First-principles data

Formula  Symmetry  Theory  abs. cross section per particle volume (small sphere in water, 400–700 nm) [μm²/μm³]  abs. cross section per particle volume (small sphere in water, 700–1350 nm) [μm²/μm³]
Lu₂NS  No. 194  r²SCAN  19  13
Tb2Pd2In  P4/mbm  r²SCAN  19  6.6
Rh₈Sn intermetallic  No. 139  r²SCAN  9.2  2.1
AuBi₂ intermetallic  No. 225  r2SCAN+rVV10  13  5.3
SrRu₂Zn₂C (strontium ruthenium zinc carbide)  No. 123  r²SCAN  15  8.9
LaYMg₆ intermetallic  No. 187  r²SCAN  23  5.3
Pt₃Zn intermetallic  No. 65  r²SCAN  17  3.3
Fe₂Rh₃Pt₂ intermetallic  No. 65  r²SCAN  9.2  2.3
Y₈Ru₃Pt₂ intermetallic  No. 65  r²SCAN  20  6.9
HfGa₂Al₃ intermetallic  No. 115  r²SCAN  11  4.3
Zr5GeSb2  I4/mcm  r²SCAN  16  6.3
Ca₃Mg₇Ga₄ intermetallic  No. 12  r²SCAN  17  4.3
Pd₂CuGa intermetallic  No. 225  r²SCAN  28  5.5
ordered Mg₀.₅Zn₀.₅Sn  No. 123  r²SCAN  6.4  1.6
Y₂Mg₃Au₄ intermetallic  No. 164  r²SCAN  26  4.2
Ni₂IrPt intermetallic  No. 166  r²SCAN  11  2.3
MgGaSi (magnesium gallium silicide)  No. 62  r²SCAN  7.5  3.4
CrIr₃ intermetallic  No. 221  r²SCAN  7.0  3.7
KCuPaS₄ (potassium copper protactinium sulfide)  No. 11  r²SCAN  19  4.9
Fe₂AuAl intermetallic  No. 99  r²SCAN  18  5.7
Sc₄Co₃In intermetallic  No. 123  r²SCAN  12  6.6
Nb2NiSe4S2  C2/m  r2SCAN+rVV10  10  4.7
BaAgAuGa2  Imm2  r²SCAN  21  4.5
Sr₂CoPtN (strontium cobalt platinum nitride)  No. 123  r²SCAN  17  5.2